Task: estimate the DFT-PBEsol result for a (001) film of Au5Ag6Ga (about 12 Å thick ({110} on the underlying tetragonal axes), with Cd for the outermost Ag) (remark: doubtful).
Answer: work function φ 4.41 eV

Task: estimate the v2-sregTM result for a (100) film of Sc2Zn2Sn (about 10 Å thick (on the ordered crystal's own axes)).
Answer: work function φ 3.59 eV

Q: What does r²SCAN+SOC give for the Mg₃ZrPt₂(110) surface (Pmc2₁) (11.2 Å film)?
A: The work function φ is 3.93 eV.

Q: What does r²SCAN+rVV10 give for the Pd₂NiAu(112̄0) surface (R3̄m) (4.1 Å film)?
A: The work function φ is 4.85 eV.

Q: What does DFT-r2SCAN give for the Ti₃B₄(010) surface (Immm) (6.5 Å film)?
A: The work function φ is 4.36 eV.

Q: What does DFT (LDA) give for the Y₂Ni₂Te(112̄0) surface (P6̄m2) (8.0 Å film)?
A: The work function φ is 3.93 eV.

Task: estimate the DFT-PBEsol result for the (010) surface of MnFe4 (Fmmm) (3.9 Å film) (remark: doubtful).
Answer: work function φ 4.95 eV

Q: What does DFT-HSE06 give for the Y₂InN(110) surface (Cmcm) (10.3 Å film)?
A: The work function φ is 3.06 eV.

Task: estimate the DFT-HSE06 result for the HfTiNiSi₂(100) surface (I4̄m2) (9.5 Å film) (remark: doubtful).
Answer: work function φ 4.05 eV

Task: estimate the DFT (LDA) result for an atomically thin sheet of MnNiS₄ (C2/m) (1 layer).
Answer: work function φ 6.05 eV

Q: What does HSE03 give for a slab cut parallel to the (111) plane of EuPd₃ (about 7 Å thick)?
A: The work function φ is 3.60 eV.

Task: estimate the DFT (LDA) result for the Pd₂InSb(001) surface (P2₁/c) (9.2 Å film).
Answer: work function φ 4.52 eV

Q: What does DFT-r2SCAN give for substitutional Sb on the Sn site in a sheet of SnO₂ (1 in 12) (remark: doubtful)?
A: The work function φ is 5.14 eV.

Q: What does AM05 give for the (100) surface of LaZrSi (P4/nmm) (8.5 Å film)?
A: The work function φ is 2.14 eV.

Task: estimate the DFT-PBEsol result for the Mn₂Fe₃Pd₃Ni₂(110) surface (P4mm) (7.6 Å film) (remark: not the ground state).
Answer: work function φ 4.61 eV

Q: What does DFT-HSE06 give for a (100) film of PtTe5 (about 10 Å thick)?
A: The work function φ is 4.87 eV.

Q: What does HSEsol+SOC give for the LaTa₂Ru₃(110) surface (P4/mmm) (8.9 Å film)?
A: The work function φ is 3.83 eV.

Task: estimate the SCAN result for the Ca₂PdH₄(100) surface (I4/mmm) (8.8 Å film).
Answer: work function φ 3.54 eV

Q: What does GAM give for the Ni₂AuZn(100) surface (Pmmn) (4.2 Å film)?
A: The work function φ is 4.72 eV.

Task: estimate the r²SCAN+D3(BJ)-ATM result for the ScPdAu₄(010) surface (C2/m) (4.3 Å film).
Answer: work function φ 5.01 eV

Task: estimate the DFT (LDA) result for the ZrGa₂Al₃(001) surface (C2/c) (11.7 Å film).
Answer: work function φ 4.08 eV

Q: What does r²SCAN+D3(BJ)-ATM+SOC give for the Y₂IrSi(010) surface (Amm2) (10.3 Å film)?
A: The work function φ is 3.69 eV.

Q: What does PBEsol+SOC give for the GdGa₂(112̄0) surface (P6/mmm) (4.2 Å film)?
A: The work function φ is 3.99 eV.

Task: estimate the DFT-r2SCAN result for the InBi(101) surface (P4/nmm) (13.8 Å film).
Answer: work function φ 4.05 eV

Q: What does DFT-HSE06 give for the (010) surface of ZrNb2C3 (Immm) (6.8 Å film) (remark: doubtful)?
A: The work function φ is 3.30 eV.

Task: estimate the DFT-r2SCAN result for a (110) film of MoPtPd (about 11 Å thick (on the ordered crystal's own axes)).
Answer: work function φ 5.16 eV

Task: estimate the HSE06+D3(BJ) result for an atomically thin sheet of TaSn₃S₆Se₂ (Pm) (1 layer) (remark: doubtful).
Answer: work function φ 5.39 eV

Task: estimate the r²SCAN+D3(BJ) result for an atomically thin sheet of SbVS₄ (C2/m) (2 layers).
Answer: work function φ 6.19 eV

Q: What does DFT-HSE06 give for the (110) surface of Au4Si (C2221) (14.0 Å film)?
A: The work function φ is 4.96 eV.

Task: estimate the DFT-r2SCAN result for the (110) surface of Nb2Co3Cu (Ama2) (8.5 Å film).
Answer: work function φ 4.07 eV

Task: estimate the DFT-PBEsol result for the (010) surface of ScZnSn (Pnma) (8.6 Å film).
Answer: work function φ 4.26 eV

Task: estimate the DFT-HSE06 result for the (110) surface of Sc5SiS4 (I4/m) (17.5 Å film).
Answer: work function φ 2.53 eV